DFT results

According to r²SCAN, Li₂RhIn (F4̄3m) has a net magnetic moment of 0.00 μB/atom.
At the r²SCAN level, iron diselenide (P1) shows a net magnetic moment of 0.30 μB/atom.
According to the study of doping limits (r2SCAN+rVV10, against HSE06's band edges), Ag₂HgSnSe₄ (I4̄) has a p-type doping limit above the valence-band top of 0.26 eV and a n-type doping limit below the conduction-band bottom of -0.15 eV.
At the r2SCAN+rVV10 level, MgZnS2 (Pna21) shows a net magnetic moment of 0.00 μB/atom.